Compound & Space group & Theory & Remark & Calculated E_gap [eV] \\
\hline
LaHg2 & P6/mmm & r2SCAN & - & 0.00 \\
Pm2SiO4Se & Pbcm & HSE06 & 4f levels left out & 3.65 \\
Na3PO4 & Pmn21 & r2SCAN & - & 4.66 \\
Mg2ZnTe3 & Cc & r²SCANh & - & 3.11 \\